Calculated properties

r²SCAN gives RuPtGa2 [P4/mmm] a lattice constant a of 4.195 Å, a cell length c of 3.182 Å, a ρ_calc of 12.92 g/cm³ and an average distance from each atom to its closest neighbor of 2.633 Å.